DFT results

When Bi1 Cu1 Ir1 O5 (Cc, No. 9) is calculated with DFT (r2SCAN), the net magnetization is 0.0 μB per atom.

When NpSiH (Cmcm) is calculated with DFT (r2SCAN), the net magnetization is 1.3 μB per atom.

We ran DFT (r2SCAN) on Ga2 Sr1 Y2 (P4/mbm, No. 127) and found that its net magnetization is 0.0 μB per atom.

When As1 Co1 Zr1 (Pnma, No. 62) is calculated with DFT (r2SCAN), the net magnetization is 0.0 μB per atom.

When In5 Ni1 Pd6 (Immm, No. 71) is calculated with DFT (r2SCAN), the net magnetization is 0.0 μB per atom.

We ran DFT (r2SCAN) on Ca2 F9 Na1 Rb3 (P-3m1, No. 164) and found that its net magnetization is 0.1 μB per atom.

We ran DFT (r2SCAN) on SrNpVO6 (P312) and found that its net magnetization is 0.2 μB per atom.

We ran DFT (r2SCAN) on Al1 Co1 Cu14 (Amm2, No. 38) and found that its net magnetization is 0.0 μB per atom.

When Co1 F3 (C222, No. 21) is calculated with r²SCAN+U, the net magnetization is 0.0 μB per atom.

When K1 Np1 O5 Ti1 (C2/c, No. 15) is calculated with DFT (r2SCAN), the net magnetization is 0.2 μB per atom.

When C20H14CuN10O14S4 (P-1) is calculated with r²SCAN+rVV10, the net magnetization is 0.0 μB per atom.

When Tl2CeNp2S6 (C2/m) is calculated with r²SCAN+rVV10, the net magnetization is 0.7 μB per atom.